gas-phase reaction TiCl4(SMe2) → TiCl4 + Me2S | ωB97M-V//PBE0-D3(BJ) (remark: not checked against measurements) | bond dissociation enthalpy at 298 K: 47.9 kJ/mol | Gibbs energy of reaction at 298 K and 1 bar: 2 kJ/mol | Gibbs energy of reaction at 500 K and 1 bar: -31 kJ/mol | Gibbs energy of reaction at 700 K and 1 bar: -62 kJ/mol
gas-phase reaction WCl4(NH2)2 → WCl3(NH2)2 + Cl | ωB97M(2)//PBE0-D3(BJ) | bond dissociation enthalpy at 298 K: 210.9 kJ/mol
the gas-phase reaction TiF3 → TiF2 + F | PBE0-D3(BJ) | bond dissociation enthalpy at 298 K: 601.4 kJ/mol | reaction entropy at 298 K and 1 bar: 137 J/(mol K)
gas-phase reaction SiI(NMe2)3 → Si(NMe2)3 + I | r2SCAN-D4//PBE0-D3(BJ) | bond dissociation enthalpy at 298 K: 326.9 kJ/mol
gas-phase reaction Ta(NEt)F3 → Ta(NEt)F2 + F | PBE0-D3(BJ) | bond dissociation enthalpy at 298 K: 610.7 kJ/mol | reaction entropy at 298 K and 1 bar: 148 J/(mol K)
the gas-phase reaction BiCl → Bi + Cl | CCSD(T)//PBE0-D3(BJ) (remark: not checked against measurements; spin-orbit coupling is treated only roughly) | bond dissociation enthalpy at 298 K: 280.5 kJ/mol
gas-phase reaction Bi(NCO)3 → Bi(NCO)2 + NCO | CCSD(T)//PBE0-D3(BJ) (remark: not checked against measurements) | bond dissociation enthalpy at 298 K: 295.0 kJ/mol
gas-phase reaction BCl2(NHEt) → BCl2 + NHEt | PBE0-D3(BJ) (remark: not checked against measurements) | bond dissociation enthalpy at 298 K: 531.4 kJ/mol | reaction entropy at 298 K and 1 bar: 180 J/(mol K)
gas-phase reaction SeBr2 → SeBr + Br | r2SCAN-D4//PBE0-D3(BJ) | bond dissociation enthalpy at 298 K: 200.3 kJ/mol
gas-phase reaction MoHF5 → MoF5 + H | CCSD(T)//PBE0-D3(BJ) (remark: not checked against measurements) | bond dissociation enthalpy at 298 K: 122.3 kJ/mol
gas-phase reaction La(iBu)Cl2 → LaCl2 + iBu | ωB97M-V//PBE0-D3(BJ) (remark: not checked against measurements) | bond dissociation enthalpy at 298 K: 288.1 kJ/mol | Gibbs energy of reaction at 298 K and 1 bar: 235 kJ/mol | Gibbs energy of reaction at 500 K and 1 bar: 195 kJ/mol | Gibbs energy of reaction at 700 K and 1 bar: 156 kJ/mol
gas-phase reaction Zr(NMe2)(OMe)3 → Zr(OMe)3 + NMe2 | ωB97M(2)//PBE0-D3(BJ) (remark: not checked against measurements) | bond dissociation enthalpy at 298 K: 354.2 kJ/mol